Simulation summary

CdLa2 (Cmcm) | HSEsol | atomic volume 32.1 Å^3/atom